{"formula": "Au2RuTe3", "sg": "Pca21", "xc": "r2SCAN+rVV10", "density [g/cm³]": 10.93, "energy above competing phases [meV/atom]": 158, "cohesive energy [eV/atom]": 3.71, "states at Fermi level [per eV per atom]": 0.16}